At the r2SCAN+rVV10 level, HfMoO4 [C2/m] (no spin) shows a ρ of 8.29 g/cc, an atomisation energy per atom of 6.90 eV atom⁻¹ and a Fermi-level density of states of 0.056 per eV per atom. At the PBE0 level, β-lithium alanate shows a ΔH_f of -0.18 eV atom⁻¹. Measurements on LiAlH4 (P21/c) find a formation enthalpy of -116.3 kJ/mol (298.15 K).